Cd2NiC10N4O8H14Cl4 in P-1 was studied in HSE, where its B0 equals 17 GPa. Within PET-MAD-S 1.6 (machine-learned potential), Cu3K2RbSb2 in R-3m is found to have a B0 of 21 GPa. Within r²SCAN, Ni3Pt3GeSi5 in P4mm is found to have a B0 of 180 GPa. Ba3AsClBr2 in P4/mmm (on the lattice of Sr3AsClBr2) was studied in PET-OMat-S (machine-learned potential), where its B0 equals 54 GPa.